## GaTl2La3Mg3 (P-6)
LAK results
remark: doubtful: it includes the strain energy of another functional's geometry
mixing energy relative to MgLaTl and MgLaGa in the P-62m structure: -0.244 meV per atom